DFT results

At the r2SCAN with spin–orbit coupling level, C₁₈H₂₀N₆O₆ (space group No. 2) shows a magnitude of the valence-band spin splitting of 0.00 meV, a valence-band spin-splitting constant of 0.00 eV Å, a spin-orbit-induced spin splitting in the conduction band of 0.00 meV and a k-linear conduction-band spin-splitting coefficient of 0.00 eV Å. At the r2SCAN with spin–orbit coupling level, GaAgP₂S₆ (space group No. 61) shows a magnitude of the valence-band spin splitting of 0.00 meV, a valence-band spin-splitting constant of 0.00 eV Å, a spin-orbit-induced spin splitting in the conduction band of 0.00 meV and a k-linear conduction-band spin-splitting coefficient of 0.00 eV Å. At the r2SCAN with spin–orbit coupling level, C₃H₅N₄NaO₆ (space group No. 14) shows a magnitude of the valence-band spin splitting of 0.00 meV, a valence-band spin-splitting constant of 0.00 eV Å, a spin-orbit-induced spin splitting in the conduction band of 0.00 meV and a k-linear conduction-band spin-splitting coefficient of 0.00 eV Å. According to r2SCAN with spin–orbit coupling, InAsO₃ (space group No. 160) has a magnitude of the valence-band spin splitting of 0.00 meV and a spin-orbit-induced spin splitting in the conduction band of 0.00 meV. At the r2SCAN with spin–orbit coupling level, PbBa₄Br₁₀ (space group No. 71) shows a magnitude of the valence-band spin splitting of 0.00 meV, a valence-band spin-splitting constant of 0.00 eV Å, a spin-orbit-induced spin splitting in the conduction band of 0.00 meV and a k-linear conduction-band spin-splitting coefficient of 0.00 eV Å. According to r2SCAN with spin–orbit coupling, C12H18N4Se2 (space group C2/c) has a magnitude of the valence-band spin splitting of 0.00 meV, a valence-band spin-splitting constant of 0.00 eV Å, a spin-orbit-induced spin splitting in the conduction band of 0.00 meV and a k-linear conduction-band spin-splitting coefficient of 0.00 eV Å. At the r2SCAN with spin–orbit coupling level, C18S2F10 (space group P-1) shows a magnitude of the valence-band spin splitting of 0.00 meV, a valence-band spin-splitting constant of 0.00 eV Å, a spin-orbit-induced spin splitting in the conduction band of 0.00 meV and a k-linear conduction-band spin-splitting coefficient of 0.00 eV Å. At the r2SCAN with spin–orbit coupling level, phenakite-type lithium zinc orthophosphate shows a magnitude of the valence-band spin splitting of 0.00 meV and a spin-orbit-induced spin splitting in the conduction band of 0.00 meV. At the r2SCAN with spin–orbit coupling level, Cd₂Mg₂RbAs₃ (space group No. 166) shows a magnitude of the valence-band spin splitting of 0.00 meV, a valence-band spin-splitting constant of 0.00 eV Å, a spin-orbit-induced spin splitting in the conduction band of 0.00 meV and a k-linear conduction-band spin-splitting coefficient of 0.00 eV Å. At the r2SCAN with spin–orbit coupling level, CuLaBaTe₂S (space group No. 63) shows a magnitude of the valence-band spin splitting of 0.00 meV, a valence-band spin-splitting constant of 0.00 eV Å, a spin-orbit-induced spin splitting in the conduction band of 0.00 meV and a k-linear conduction-band spin-splitting coefficient of 0.00 eV Å. At the r2SCAN with spin–orbit coupling level, AgRbSeCl₆ (space group No. 149) shows a magnitude of the valence-band spin splitting of 17 meV, a valence-band spin-splitting constant of 0.12 eV Å and a spin-orbit-induced spin splitting in the conduction band of 180 meV. At the r2SCAN with spin–orbit coupling level, Mo₂O₁₁P₂ (space group No. 11) shows a magnitude of the valence-band spin splitting of 0.00 meV, a valence-band spin-splitting constant of 0.00 eV Å, a spin-orbit-induced spin splitting in the conduction band of 0.00 meV and a k-linear conduction-band spin-splitting coefficient of 0.00 eV Å. According to r2SCAN with spin–orbit coupling, WKRbS₄ (space group No. 11) has a magnitude of the valence-band spin splitting of 0.00 meV, a valence-band spin-splitting constant of 0.00 eV Å, a spin-orbit-induced spin splitting in the conduction band of 0.00 meV and a k-linear conduction-band spin-splitting coefficient of 0.00 eV Å. At the r2SCAN with spin–orbit coupling level, RbPaSnS4 (space group Imma) shows a magnitude of the valence-band spin splitting of 0.00 meV, a valence-band spin-splitting constant of 0.00 eV Å, a spin-orbit-induced spin splitting in the conduction band of 0.00 meV and a k-linear conduction-band spin-splitting coefficient of 0.00 eV Å. According to r2SCAN with spin–orbit coupling, NbCl4 (space group C2/m) has a magnitude of the valence-band spin splitting of 0.00 meV, a valence-band spin-splitting constant of 0.00 eV Å, a spin-orbit-induced spin splitting in the conduction band of 0.00 meV and a k-linear conduction-band spin-splitting coefficient of 0.00 eV Å. At the r2SCAN with spin–orbit coupling level, double perovskite NbScCa₂O₆ shows a magnitude of the valence-band spin splitting of 0.00 meV, a valence-band spin-splitting constant of 0.00 eV Å, a spin-orbit-induced spin splitting in the conduction band of 0.00 meV and a k-linear conduction-band spin-splitting coefficient of 0.00 eV Å.